When a BaMg2AuZn(100) slab in No. 107 (thickness t = 9.0 Å) is calculated with MS1, the density of states within about 0.2 eV of the Fermi energy is 0.585 states/eV per atom.